monoclinic C14H10O5 [C2/c] by r²SCAN+rVV10 => atomic volume 9.6 A^3/atom
FeCo3 [P4/mmm] by r²SCAN => atomic volume 11.1 A^3/atom